Computed values

When Rb₂MnI₄ (I4/mmm, no. 139) is calculated with AK13 (remark: not the ground state), the directionally averaged hole effective mass (harmonic mean) is 0.422 m0 and the maximum local spin moment is 4.563 μB.
When BeGa₂Te₄ (I4̄, no. 82) (+2% (001) biaxial strain, out-of-plane dimension fixed) is calculated with DFT (PBEsol), the directionally averaged hole effective mass (harmonic mean) is 0.232 m0, the energy relative to the unstrained structure is 5.401 meV atom⁻¹ and the mean in-plane stress (negative in compression) is 1.642 GPa.
We ran DFT (r2SCAN) on MgGa2S4 (R3m) (remark: doubtful) and found that its directionally averaged hole effective mass (harmonic mean) is 0.851 m0.
When C5H8Te3 (C2/c) is calculated with r2SCAN+rVV10, the directionally averaged hole effective mass (harmonic mean) is 1.217 m0.